Crystal & Functional & Remark & Harmonic free energy of adsorption at 10 Pa (200 °C) [eV] & Harmonic free energy of adsorption at 10 Pa (300 °C) [eV] & Harmonic free energy of adsorption at 10 Pa (400 °C) [eV] \\
\hline
CH3NH2 adsorbed on Al-terminated D023-ZrAl3(110) & rev-vdW-DF2 & this method missed its lab check on binding energies & 0.11 & 0.36 & 0.60 \\